Simulation summary

Q: What does r2SCAN give for Ga7AlP2Sb6 (R3m)?
A: The formation energy per atom is -0.25 eV/atom.

Q: What does r2SCAN give for Ga2AlN2As (P3m1)?
A: The formation energy per atom is -0.47 eV/atom.

Task: estimate the rMS-RPBEl result for Sc3PS2 (C2/c, no. 15) (remark: doubtful: it includes the strain energy of another functional's geometry).
Answer: formation energy per atom -1.77 eV/atom

Task: estimate the PET-OMat-S (machine-learned potential) result for CoPd2IrGe8 (C2, no. 5).
Answer: formation energy per atom -0.19 eV/atom